r2SCAN on HSE06 geometries run on diamond cubic Si (Fd-3m), interstitial Re, charge 0, spin 1/2, about D2 symmetry, nucleus: Si with 4 Si at 2.35 to 2.39 Å and 1 Re at 2.72 Å, 2.72 Å from the atom with the most spin, mean of 2 alike, the lower in isotropic coupling's size of 2 such (remark: sensitive to the k-mesh; rough, as it's sensitive to the k-mesh; the isotropic part lacks core polarization) finished: ²⁹Si Fermi contact term = 10.4 MHz, anisotropic ²⁹Si hyperfine constant b (A∥ = a + 2b) = -0.50 MHz